DFT results

Pd3Al (Immm) by HSE06 → atomic volume 15 Å^3/atom
NaLi2YP2 (P-3m1) by MACE-MPA-0 (machine-learned potential) → atomic volume 18 Å^3/atom
CuAl5 (C2/m) by r²SCAN → atomic volume 15 Å^3/atom
YLuPdZnO6 (R3) by BEEF-vdW → atomic volume 12 Å^3/atom